An ultrathin sheet of rhombohedral GaSF [R3m, No. 160] (layer count 3) was studied in r2SCAN+D3(BJ) (remark: doubtful), where its WF equals 2.92 eV.
Within DFT-PBEsol, a hexagonal ScZrIn(10-10) slab [P6_3/mmc, No. 194] (13.0 Å thick) is found to have a WF of 3.66 eV.
Within DFT-HSE06, a (10-10) surface slab of ZrNi2Si (thickness: approx. 10 Å, indexing: ordered cell, substitution: Pd for outermost Ni) is found to have a WF of 3.61 eV.
an orthorhombic CoVO4(100) slab [Cmcm, No. 63] (8.1 Å thick) was studied in DFT-r2SCAN (remark: doubtful: the run may have ended in a false, metastable or unconverged electronic or spin state), where its WF equals 6.04 eV.